tetragonal WO₃ (space group P4/nmm, tetragonal)
functional: PET-OMAD-S (machine-learned potential)
E − E(P21/c): 4.21 meV atom⁻¹

cubic C₆N₄ (space group P4̄3m, cubic)
functional: LDA
remark: doubtful: it includes the strain energy of another functional's geometry
E − E(P21/c): -608.6 meV atom⁻¹

cubic BF₂ (space group Fm3̄m, cubic)
functional: RPA@r²SCAN
E − E(P21/c): 2467 meV atom⁻¹

CdI2-type SnSe₂
functional: MACE-MPA-0 (machine-learned potential)
remark: doubtful: it includes the strain energy of another functional's geometry
E − E(P21/c): -51.52 meV atom⁻¹